| Formula | Symmetry | Functional | Theoretical band gap [eV] |
|---|---|---|---|
| NiHfS2 | P-3m1 | hybrid DFT (HSE06) | 0.62 |
| ThVN3 | R3c | hybrid DFT (HSE06) | 2.01 |
| strontium nitrate | Pa-3 | r2SCAN+rVV10 | 4.39 |
| ordered Rb0.25Na0.75MgF3 | R3 | DFT (r2SCAN) | 7.61 |